DFT results

Calculations on Fe4RbCsO8 [R3] with DFT-r2SCAN yield a formation energy of -1.58 eV/atom. Calculations on Gd2Cs3O5 [Pm] with DFT-r2SCAN yield a volume of 20.2 Å³/atom. With PBE with spin-orbit coupling, by independent particles and with the shift to HSE06's gap, at 1550 nm, we obtain for PdTl2Cl4 [P4/mmm] (gap: HSE06, wavelength: 1550, thickness: 500) a refractive index at 1550 nm, if that lies below the direct gap with spin-orbit coupling of 2.07 and a birefringence at 1550 nm, if that lies below the direct gap with spin-orbit coupling of 0.138. With DFT-r2SCAN, we obtain for Mn3B [R-3m] a formation energy of 0.43 eV/atom. Calculations on BiSrLi [P4/nmm] with DFT-r2SCAN yield a density of 5.72 g/cm³, an energy above competing phases of 13 meV/atom and a cohesive energy of 2.88 eV/atom. Calculations on Pd2NiTi [Cmcm] (spin-unpolarized) with DFT-r2SCAN yield a computed band gap of 0.00 eV. With r²SCAN+U, we obtain for Na4Fe7O12 [C2] a formation energy of -1.71 eV/atom. Calculations on MnNa6Te4 [P6_3mc] with DFT-r2SCAN yield a largest atomic moment of 4.34 μB, a magnetisation of 0.00 T and a lead of parallel spins over the best other order of -2 meV per magnetic atom.